DFT results

Calculations on an O atom (neighbours Ga at 1.81 Å (which has 4 O), Ga at 1.82 Å (4 O), Zn at 2.00 Å (4 O); 2.37 Å from the defect) at an O vacancy (charge +2; the missing O was bonded to 1 In, 1 Ga and 1 Zn; nearest metals Zn at 2.0 Å, In at 2.3 Å, Ga at 2.5 Å, Zn at 3.1 Å and In at 3.3 Å) in non-crystalline InGaZnO₄ formed by cooling at 270 kelvin per picosecond (broadening = 1 eV, energy calibrated to expt. ZnO peak) with r²SCAN with a full core hole (remark: not checked against measurements; a learned potential made the glass) yield a peak cross-section of the O K-edge absorption (1st of 2 peaks) of 1.40 Mb and a peak cross-section of the O K-edge absorption (2nd of 2 peaks) of 0.64 Mb.